Simulation summary

Nb5Ta4 (I4/mmm), (1 0 0) face, 19.7 Å thick layer
functional: MACE-MPA-0 (machine-learned potential)
surface formation energy: 2.5 J/m^2

Al3PdCo2 (P4/mmm), (1 1 0) face, 7.9 Å thick layer
functional: r2SCAN+rVV10
magnetic moment per atom: 0.2 μ_B/atom

Pt5TiP (P4/mmm), substitutional Hf on the Ti site, sublattice concentration 1/4
functional: HSE
electronic DOS in a window of about ±0.4 eV centered on the Fermi energy: 0.376 states/eV per atom

In2Ag8Mg (C2/m), (0 0 1) face, 12.6 Å thick layer
functional: GGA-PBEsol
work function Φ: 4.2 eV

SrAsH (P2_1/m), (1 1 0) face, 15.8 Å thick layer
functional: HISS
calculated energy band gap: 1.7 eV

SnInAu (P4_2/mmc), substitutional Ge on the Sn site, 12.5% Ge-doped
functional: r²SCAN
lattice parameter a: 4.665 Å
cell parameter along the c axis: 6.647 Å
mean dopant–neighbour distance over the 4 closest atoms: 2.818 Å
change in average atomic volume: -1.206 %

Rh3MnLa2Sb4 (P-4m2)
functional: r²SCAN
electronic DOS in a window of about ±0.4 eV centered on the Fermi energy: 0.455 states/eV per atom
spin polarisation near the Fermi level: -2.18 %
maximum spin magnetic moment on a single atom: 4.072 Bohr magnetons

AgPdZrMg (F-43m), neutral Mg-on-Zr antisite, 32-site supercell, all Δμ = 0 relative to the elemental phases
functional: r²SCAN
formation energy E_f: 0.0 eV